Computed values

HSE06 on r2SCAN geometries predicts that an H atom (of a hydroxyl; nearest O at 0.969 and 2.39 Å; its O has In at 2.10 Å (which has 5 O), In at 2.23 Å (6 O)) at interstitial H (charge -1; as a hydroxyl; nearest metals In at 2.5 Å, In at 2.6 Å, In at 2.6 Å, Ga at 2.7 Å and Zn at 3.0 Å) in amorphous phase of In-Ga-Zn-O with 5:1:3 cation stoichiometry (remark: such values missed their lab check, which had only other elements; a learned potential made the glass; it may ionize in a larger cell; metals trap two of the electrons, and in HSE06 such forms are almost never as stable as charge +1) has a ²H NMR quadrupolar coupling parameter C_Q of 0.293 MHz and an EFG asymmetry parameter η of 0.01.

G0W0@ωB97X-D3(BJ)//ωB97X-D3(BJ) predicts that gaseous TiCl3(dmae) (name: trichloro(2-dimethylaminoethoxo)titanium) (remark: not checked against measurements) has an electron binding energy of occupied level 13, numbered downward from the highest with degenerate levels taken together of 15.1 eV, an electron binding energy of occupied level 14, numbered downward from the highest with degenerate levels taken together of 15.6 eV, an electron binding energy of occupied level 15, numbered downward from the highest with degenerate levels taken together of 16.3 eV, an electron binding energy of occupied level 16, numbered downward from the highest with degenerate levels taken together of 16.8 eV, an electron binding energy of occupied level 17, numbered downward from the highest with degenerate levels taken together of 17.6 eV and an electron binding energy of occupied level 18, numbered downward from the highest with degenerate levels taken together of 20.2 eV.

HISS predicts that a C-for-La substitution in A-type lanthana (net spin 1 μB at charge 0 and 0 μB at charge -1, in a metastable form at charge 0) (remark: it has rearranged away from the named sites; one charge is never the lowest (negative U); such values missed their lab check) has a vertical emission energy for radiative capture of an electron by the defect in charge state 0 of 0.65 eV and a vertical defect-to-conduction-band transition energy, initial charge -1 of 4.81 eV.

DFT-r2SCAN predicts that an O atom (bonded to 3 Ga; 2.45 Å from the defect) at an O vacancy holding two H (charge +2; as one H on metal and a hydroxyl; the missing O was bonded to 1 In, 1 Ga and 2 Zn; nearest metals Zn at 1.9 Å, Zn at 2.0 Å, Ga at 2.2 Å, In at 2.4 Å and Ga at 3.5 Å) in amorphous In-Ga-Zn oxide (In:Ga:Zn = 1:4:1) (remark: not checked against measurements; a learned potential made the glass; the structure isn't a minimum in HSE06; without the cell's charged background, about 0.2 eV higher per unit of positive charge; with the core hole its sign may differ) has an O 1s binding energy shift without final-state effects, relative to the O average in the defect-free film of 0.46 eV and an initial-state O 1s core-level binding energy shift relative to the same atom in the defect-free structure of 0.12 eV.